DFT results

Within HSE06 hybrid DFT, a C vacancy near the interface of nitrided SiO2 on the polar faces of 4H-SiC (3.8 Å into the 4H-SiC from interface 1, the Si face, (0001), of 4H-SiC against nitrided SiO2) (remark: one site in one model; this method missed its lab check) is found to have a +2/+1 trap level above the valence band edge of 4H-SiC of 1.45 eV, a +1/0 trap level above the valence band edge of 4H-SiC of 1.58 eV and a 0/-2 trap level above the valence band edge of 4H-SiC of 2.58 eV.